First-principles data

| crystal | symmetry | theory | V/N [Å3/atom] |
|---|---|---|---|
| tetragonal Ag2AlBSe4 | I-4 | r²SCAN | 21.8 |
| cubic LuSc2WRu4 | Fd-3m | r²SCAN | 16.3 |
| cubic Y32RhBi15Sb16 | Pm-3m | r²SCAN | 30.5 |
| Sr6Ti4IrNbV12O48 | P1 | r²SCAN | 14.4 |
| Ba8Ti6O19(O2) | P4/nmm | r2SCAN+U+rVV10 | 13.7 |
| rhombohedral K8Bi7SbO24 | R3 | HSE06 | 16.9 |
| rhombohedral LiAg3Ta4O12 | R3c | r²SCAN | 11.9 |
| hexagonal Mo3B2S9 | P-62m | r2SCAN+rVV10 | 18.1 |